Simulation summary

PbPtSe4, sheet, on the lattice of SnPtSe4 by HSE => electron affinity χ 5.35 eV
ordered SnS1.5Se0.5, 2D sheet by GGA-PBE (remark: doubtful) => electron affinity χ 5.20 eV
ordered GeS0.5Se0.5, 2D sheet by GGA-PBEsol => electron affinity χ 3.39 eV
Cl2 N2 Sn1 Zr1, 2D sheet, -1% in-plane biaxial strain by GGA-PBEsol => electron affinity χ 5.61 eV
ordered WS1.5Se0.5, 2D sheet, +1% uniaxial strain along the shortest lattice vector by GGA-PBEsol (remark: doubtful) => electron affinity χ 3.57 eV
SnGe3Se4, sheet, +1.6% biaxial strain in its plane by HSE06@PBE (remark: doubtful) => electron affinity χ 3.21 eV
PbO, sheet, +0.5% uniaxial strain along a shortest lattice vector by PBE0@PBE => electron affinity χ 1.61 eV
Mo1 S1 Se1, 2D sheet by rSCAN (remark: doubtful) => electron affinity χ 3.74 eV
Mo1 S6 W2, 2D sheet, +4.8% uniaxial strain along the shortest lattice vector by PBE+rVV10L => electron affinity χ 4.24 eV
WMoTe4, sheet by GGA-PBEsol => electron affinity χ 3.67 eV
SnSSe, sheet, +1.5% uniaxial strain in its plane, at right angles to a shortest lattice vector by HSE06@PBE (remark: doubtful) => electron affinity χ 5.31 eV
ordered W0.5Mo0.5O3, 2D sheet by LDA (remark: doubtful) => electron affinity χ 8.15 eV
ordered Hf0.5Zr0.5S2, 2D sheet, +2.4% uniaxial strain along the shortest lattice vector, other dimensions fixed by HSE06@PBE => electron affinity χ 4.79 eV
lead sulphide, 2D sheet, in the SnS lattice by GGA-PBE => electron affinity χ 2.94 eV
S1 Se1 Zr1, 2D sheet by revPBE => electron affinity χ 5.18 eV
tin(IV) selenide, 2D sheet, +3% in-plane biaxial strain by r²SCAN => electron affinity χ 5.39 eV
SnS, sheet by LDA => electron affinity χ 3.40 eV
GST-124, 2D sheet by r²SCAN => electron affinity χ 4.16 eV
hafnium disulphide, 2D sheet by HSE => electron affinity χ 4.86 eV
MoTe4Br, sheet, +1% uniaxial strain in its plane, at right angles to a shortest lattice vector by r²SCAN => electron affinity χ 3.99 eV
Bi1 Sb1 Te3, 2D sheet by GGA-PBEsol => electron affinity χ 4.56 eV
Bi3 S6 Sb1, 2D sheet by r²SCAN (remark: doubtful) => electron affinity χ 5.18 eV
Cd1 O2 Sn1, 2D sheet by GGA-PBE (remark: doubtful) => electron affinity χ 2.01 eV
Sb2Te3, sheet by HSE => electron affinity χ 4.10 eV